DFT results

hybrid DFT (HSE06) predicts that Ga4AlN3As2 (Cm) (on the lattice of In4AlN3As2) (remark: doubtful: a control may not isolate what it is meant to, or may not be quite as described) has a density of states N(E) averaged over approximately EF ± 0.2 eV of 0.056 states/eV per atom.